Within the study of a defect (r2SCAN, against HSE06's band edges), an interstitial Ni atom (Ni_i) in orthorhombic ruthenium sesquisilicide is found to have a defect's formation energy in mid-gap, under the growth that favours it of 0.70 eV and an interstitial's formation energy in mid-gap, from its element of 0.13 eV.

Within r2SCAN+rVV10, Ga2Sc6O [Fm-3m] is found to have a shear modulus of 44 GPa and a Young's modulus of 113 GPa.

A dilute Zn solute in HfTa5Mo6 [Immm] was studied in DFT (PBEsol), where its heat of solution of Zn equals 0.17 eV, its heat of solution of Zn at saturation equals 0.70 eV and its change of volume by one atom of Zn equals -0.4 Å³.

inverse spinel Mg2SnO4 [Imma] was studied in r2SCAN meta-GGA, where its formation energy equals -2.50 eV per atom.

Within HSE06 hybrid DFT, MoCa2O4 [Pbca] is found to have a computed least direct gap of 1.75 eV and a computed band gap with spin-orbit coupling of 1.68 eV.

Within RPBE, the (101) surface of HfPtGe [Pnma] (slab: large) is found to have an adsorption energy of CO by RPBE of -1.762 eV.

Within the study of adsorption in BEEF-vdW (on RPBE's structures), a (100) slab of rock-salt niobium carbide [Fm-3m] is found to have a spread of the adsorption energy of H over BEEF-vdW's ensemble of 0.09 eV, a spread of the adsorption energy of OH over BEEF-vdW's ensemble of 0.28 eV and a spread of the adsorption energy of H less that of OH over BEEF-vdW's ensemble of 0.25 eV.

Zr3La2Ge4 [Pnma] was studied in r2SCAN meta-GGA, where its mean surface energy of the equilibrium shape equals 1.28 J/m², its share of the equilibrium shape on its main form of face equals 21 %, its flatness of the equilibrium shape equals 1.094, its elongation of the equilibrium shape equals 1.03, its sphericity of the equilibrium shape equals 0.95 and its formation energy of a 5 nm particle equals -0.704 eV per atom.

A (0001) slab of barium metatantalate (BaTa2O6) [P-31m] was studied in band alignment in G0W0 (on r2SCAN's bands) (remark: about 2.6 eV more on a face of like energy), where its ionisation energy by G0W0 at the most stable face equals 5.85 eV and its electron affinity by G0W0 at the most stable face equals -0.79 eV.

Within r2SCANh, Ga24Ge5O48C [P1] (spin polarisation off) is found to have a computed band gap of 3.18 eV.

Within the study of adsorption in HSE06 (starting from r2SCAN's structures), a (110) slab of aluminum nitride (AlN) [F-43m] is found to have an adsorption energy of H by HSE06 of 0.39 eV.

Y2FeCrO6 [P21/c] was studied in r2SCAN+U, where its density equals 5.70 g/cm³ and its energy above competing phases equals 6 meV/atom.